## gas-phase dissociative ionization e⁻ + GeCl3(StBu) → GeCl2(StBu)⁺ + Cl + 2 e⁻
r2SCAN-D4//ωB97X-D3(BJ) results
remark: not checked against measurements
thermochemical threshold energy at 0 K: 11.07 eV

## gas-phase dissociative electron attachment e⁻ + ZrCpBr3 → ZrBr3⁻ + Cp
ωB97M-V//ωB97X-D3(BJ) results
remark: not checked against measurements; a ground state's spin is unsure
thermochemical threshold energy at 0 K: 2.70 eV

## the gas-phase dissociative electron attachment e⁻ + In(tBu)3 → In(tBu)2 + tBu⁻
r2SCAN-D4//ωB97X-D3(BJ) results
remark: not checked against measurements
thermochemical threshold energy at 0 K: 1.91 eV

## reaction AlH3(py)(g) + e⁻ → AlH3⁻(g) + C5H5N(g), py: pyridine
CCSD(T)//ωB97X-D3(BJ) results
remark: not checked against measurements
thermochemical threshold energy at 0 K: 0.91 eV

## gas-phase ion-pair formation e⁻ + BMe2(OtBu) → BMe2⁺ + OtBu⁻ + e⁻
B2GP-PLYP-D3(BJ)//ωB97X-D3(BJ) results
remark: not checked against measurements
thermochemical threshold energy at 0 K: 9.94 eV

## gas-phase dissociative electron attachment e⁻ + Zn(allyl)Me → Zn(allyl)⁻ + CH3
r2SCAN-D4//ωB97X-D3(BJ) results
remark: not checked against measurements
thermochemical threshold energy at 0 K: 1.67 eV

## MnOF⁻ formation by electron attachment to gas-phase MnOF2 with loss of a neutral fluorine atom
r2SCAN-D4//ωB97X-D3(BJ) results
remark: not checked against measurements; the double hybrid and the other functionals disagree
thermochemical threshold energy at 0 K: 2.45 eV

## gas-phase dissociative electron attachment e⁻ + Zr(MeCp)2Me(OMe) → Zr(MeCp)Me(OMe)⁻ + MeCp
PBE0-D3(BJ)//ωB97X-D3(BJ) results
remark: not checked against measurements
thermochemical threshold energy at 0 K: 3.66 eV